Task: estimate the HSE06+D3(BJ) result for Bi2Te (P-3m1).
Answer: theoretical energy separation between the highest filled and lowest empty states 0.000 eV

Q: What does DFT (LDA) give for a neutral Ga-on-In antisite in InGaAsSb (P-4m2) (32-atom cell)?
A: The theoretical energy separation between the highest filled and lowest empty states is 0.000 eV.

Task: estimate the BEEF-vdW result for Mo substituting for V in Ta2VO6 (P42/mnm) (1 in 4) (remark: not the ground state; doubtful: the moment doesn't fit the electron count, so bands are partly filled on this k-mesh).
Answer: theoretical energy separation between the highest filled and lowest empty states 0.000 eV

Q: What does DFT-r2SCAN give for substitutional Sb on the S site (Sb_S) in 1T-TiS₂ (No. 164) (1 out of 18)?
A: The theoretical energy separation between the highest filled and lowest empty states is 0.000 eV.